First-principles data

* hexagonal WSTe [P6₃mc, No. 186], 2D sheet, 2 layers thick: LDA (remark: doubtful) valence band maximum below the vacuum level 3.46 eV
* monoclinic GeSi₂N₄ [P2₁/m, No. 11], (010)-oriented surface, 5.9-Å-thick slab: r2SCAN valence band maximum below the vacuum level 6.45 eV